Computed values

PBEsol predicts that Cs₄PdNiSb₄ (C2/m, monoclinic) has a conduction-band effective mass of 0.33 m_e. PBE+D3(BJ) gives Ga2SeS (P63mc) (+1.5% biaxial strain in the (0001) plane) a V/N of 23.5 Å³/atom. MACE-MPA-0 (machine-learned potential) gives HfZrCuP (P2₁/m, monoclinic) a Hill shear modulus of 81.92 GPa, a Young's modulus (Voigt–Reuss–Hill average) of 209.6 GPa, a VRH Poisson's ratio of 0.279, a longitudinal wave velocity of the polycrystalline aggregate of 5.429 km s⁻¹, a vt (polycrystal) of 3.004 km s⁻¹ and a Debye temperature from elastic wave velocities of 390.2 K. SevenNet-l3i5 (machine-learned potential) gives HfTaC₂ (P4/mmm, tetragonal) (with the lattice vectors of VTaC₂) a B0 of 464 GPa. PBEsol gives MnFe₂ (P-3m1, trigonal) a density of states N(E) averaged over approximately EF ± 0.2 eV of 1.283 states/eV per atom, a mean carrier speed at the Fermi energy of 2.662 10⁵ m/s, a spin polarisation in the vicinity of the Fermi level of 53.51 % and a maximum spin magnetic moment on a single atom of 2.067 μ_B. PBE predicts that Sc2MnAlO6 (P4/mmm) (at 8 GPa) has a total magnetic moment per atom of 0.24 μB per atom. PBE gives Ba₂HfZrAs₄ (P4mm, tetragonal) (remark: doubtful: it includes the strain energy of another functional's geometry) a formation energy per atom of -1.06 eV/atom. PBEsol predicts that PbSnNb₂O₆ (P4/mmm, tetragonal) (under biaxial strain of +2.4% in the (100) plane, other dimensions fixed) (remark: doubtful) has a strain energy of 19.47 meV/atom. PBEsol predicts that CoSb2 (Pnnm) has a formation energy per atom of -0.19 eV/atom. As measured, CoSb2 (P21/c) has a formation enthalpy of -13 kcal/mol (single crystal, 298 K). SCAN gives CoCu (P-6m2, hexagonal) (+1.6% (10-10) biaxial strain) a density of states N(E) averaged over approximately EF ± 0.2 eV of 0.464 states/eV per atom, a mean carrier speed at the Fermi energy of 5.795 10⁵ m/s, a spin polarisation in the vicinity of the Fermi level of -37.67 % and a maximum spin magnetic moment on a single atom of 1.923 μ_B. HSE06 predicts that Na₂SeO₄ (disodium selenate) (Fddd, orthorhombic) (uniaxial ε_[001] = +2.4%, ε⊥ = 0) has a computed electronic band gap of 5.21 eV. r2SCAN+rVV10 gives ThCo2H2 (P6/mmm) a computed electronic band gap of 0.00 eV. PBEsol predicts that YGaAlN₃ (P2₁, monoclinic) has a computed electronic band gap of 2.34 eV. r2SCAN predicts that Sr₂FeTaO₆ (P4/mmm, tetragonal) has an a-axis lattice constant of 3.961 angstrom, a unit-cell parameter c of 8.100 angstrom, a calculated density of 6.638 g cm⁻³, an average distance from each atom to its closest neighbor of 2.108 angstrom, a minimum first-shell distance around O of 1.957 angstrom and a maximum distance from O to its first-shell neighbors of 2.093 angstrom. PBE gives HfSi₄C₅ (P3m1, trigonal) (with the lattice vectors of GeSi₄C₅) an average distance from each atom to its closest neighbor of 1.880 angstrom and a ⟨dNN⟩ (Hf site, 4-fold coordination) of 2.073 angstrom. PBEsol gives InAlP2 (P3m1) a V/N of 22.8 Å³/atom.